DFT results

formula & symmetry & case & theory & result \\
\hline
W2CoPt & Pmm2 & at 4 GPa & DFT (PBEsol) & mean atomic volume 13.8 A^3/atom \\
InGa$_{2}$B$_{2}$N$_{5}$ & I$\bar{4}$m2 & - & DFT (PBEsol) & hole eff. mass (directional harmonic avg.) 0.462 mₑ; Hill shear modulus 128.9 GPa; Young's modulus E in the Hill approximation 325.3 GPa; C11 426.4 GPa; C12 68.09 GPa \\